First-principles data

[EAM (force field)] Pt₄CuAg [I4̄m2, no. 119]: E_mix (ref. Pt₂Ag and Pt₂Cu, both Fd3̄m) = 6.757 meV atom⁻¹
[HSE06] Pt8CuAg3 [P-4m2] (remark: doubtful: it includes the strain energy of another functional's geometry): E_mix (ref. Pt₂Ag and Pt₂Cu, both Fd3̄m) = 1.877 meV atom⁻¹
[PBEsol] Pt₈Cu₃Ag [P4̄m2, no. 115] (remark: doubtful: the cell and its end members may not have kept one structure): E_mix (ref. Pt₂Ag and Pt₂Cu, both Fd3̄m) = -0.081 meV atom⁻¹